Mg2AgAu [#123] by PBE+D4 (remark: doubtful: the cell and its end members may not have kept one structure) => ΔH_mix relative to MgAu (Pm-3m) and MgAg (Pm-3m) -4.637 meV atom⁻¹